r2SCAN ΔSCF gives Sc on Si's site next to interstitial O in 4H-SiC in P63mc (4H polytype, charge -3, on the Si site with 4 C at 1.88 to 1.89 Å, atom: Sc with 1 O at 1.98 Å and 4 C at 2.15 to 2.23 Å, part of the defect) (remark: such values missed their lab check, which had only other elements) a Sc 2p binding energy minus that of scandium substituting for silicon in charge state -1 of -0.90 eV, an initial-state component of the Sc 2p XPS chemical shift, referenced to scandium substituting for silicon in the -1 charge state of -0.89 eV and a final-state contribution to the Sc 2p core-level shift relative to Sc on the Si site in charge state -1 of -0.01 eV.

HSE06 ΔSCF on r2SCAN geometries predicts that the vacancy-fluorine pair (V_O–F_O) in cubic scandium(III) oxide (charge +1, atom: Sc with 4 O at 2.03 to 2.15 Å and 1 F at 2.27 Å, 2.0 Å from the defect) (remark: such values missed their lab check, which had only other elements) has a Sc 2p core-level shift relative to the same site in the perfect crystal of -0.73 eV and a ΔEB(Sc 2p) relative to the perfect-crystal Sc site average of -0.76 eV.

PBEsol ΔSCF on r2SCAN geometries gives the scandium-sulfur pair (Sc_Hf–S_O) in monoclinic hafnium dioxide (charge +3, on the O site with 3 Hf at 2.04 to 2.14 Å, atom: Sc with 6 O at 2.02 to 2.39 Å and 1 S at 2.48 Å, part of the defect) (remark: such values missed their lab check, which had only other elements) a Sc 2p binding energy minus that of scandium substituting for hafnium in charge state -1 of 0.51 eV.

r2SCAN ΔSCF predicts that the vacancy-scandium pair (V_O–Sc_Hf) in hafnium zirconate in Pc, No. 7 (polar orthorhombic phase, Hf and Zr in alternate (001) planes, charge +1, on the O site with 2 Hf at 2.04 to 2.13 Å and 1 Zr at 2.17 Å, atom: Sc with 6 O at 2.07 to 2.26 Å, part of the defect) (remark: such values missed their lab check, which had only other elements) has a Sc 2p binding energy minus that of scandium substituting for hafnium in charge state -1 of 0.34 eV, an initial-state component of the Sc 2p XPS chemical shift, referenced to scandium substituting for hafnium in the -1 charge state of 0.38 eV and a final-state contribution to the Sc 2p core-level shift relative to Sc on the Hf site in charge state -1 of -0.04 eV.